Calculated properties

Ti4CN (Cmmm) | PET-MAD-S 1.6 (machine-learned potential) | highest Gamma-point phonon wavenumber of the calculated cell: 655.0 cm^-1
MgGa2Se3Te (P1), +1.5% uniaxial strain along [010] | DFT (PBEsol) | calculated E_g (direct): 1.627 eV